DFT-PBEsol predicts that sulfur diffusion along the (11-22)[1-100] symmetric tilt grain boundary in hexagonal close-packed ruthenium (remark: the same calculation in r2SCAN missed its lab check) has a vacancy-mediated migration barrier of substitutional S on Ru sites along [1-100], as an S–vacancy pair of 2.38 eV, a vacancy-mediated migration barrier of substitutional S on Ru sites along [11-2-3], as an S–vacancy pair of 1.98 eV, a migration activation energy E_m of interstitial(cy) S parallel to [1-100] of 2.72 eV and a migration activation energy E_m of interstitial(cy) S parallel to [11-2-3] of 2.06 eV.